compound & space group & case & functional & enthalpy of formation [eV/atom] \\
\hline
LaCuSb2O5 & P21 & no spin & r2SCAN+rVV10 & -1.96 \\
HfGaHO$_3$ & Pbca & - & DFT (r2SCAN) & -2.45 \\
MoSc$_2$N$_4$ & P3m1 & - & DFT (r2SCAN) & -1.33 \\
Sr$_2$GeS$_4$ & Fd$\bar{3}$m & - & DFT (r2SCAN) & -1.42 \\
Mn$_2$BiSmSi$_2$O$_{10}$ & C2 & - & DFT (r2SCAN) & -2.62 \\
Cd$_5$Bi$_2$O$_8$ & I4/mmm & - & DFT (r2SCAN) & -1.13 \\
ZrFeAl4 & P4/mmm & - & DFT (r2SCAN) & -0.40 \\
YPSe3 & P-1 & - & r2SCAN+rVV10 & -1.07 \\
Sn$_2$Mo$_3$Ti & P$\bar{3}$m1 & - & DFT (r2SCAN) & 0.14 \\
Ru$_2$SrO$_4$ & P2$_1$/m & - & DFT (r2SCAN) & -1.61 \\
Cd2AsSe4F & P21/m & - & r2SCAN+rVV10 & -0.69 \\
AlPt$_6$Li$_3$ & Cmmm & - & DFT (r2SCAN) & -0.64 \\
Ni$_2$CuBiO$_6$ & Pnnm & - & r2SCAN+U+rVV10 & -1.01 \\
Ga$_8$Co$_5$ & P4/mmm & - & DFT (r2SCAN) & -0.18 \\
simple cubic Bi & - & no spin & r2SCAN+rVV10 & 0.05 \\
Ba$_2$AsO$_4$F & P2$_1$/c & - & DFT (r2SCAN) & -2.81 \\
ZrCr$_2$ZnSe$_6$ & I4$_1$/amd & - & r2SCAN+rVV10 & -1.03 \\
Ta$_2$Pb$_2$O$_7$ & Cmc2$_1$ & no spin & DFT (r2SCAN) & -2.50 \\
Co5Ga4 & I4/mmm & - & DFT (r2SCAN) & -0.14 \\
Li$_2$B$_3$O$_4$N & I$\bar{4}$m2 & - & DFT (r2SCAN) & -2.18 \\
AlGaCu$_2$S$_4$ & I$\bar{4}$2m & - & DFT (r2SCAN) & -0.83 \\
Cu3InAlBi3 & P4/nmm & - & r2SCAN+rVV10 & 0.07 \\
TaRhZn & Cmcm & - & DFT (r2SCAN) & -0.29 \\
V$_2$Fe$_3$O$_8$ & P$\bar{1}$ & - & r2SCAN+U & -2.02 \\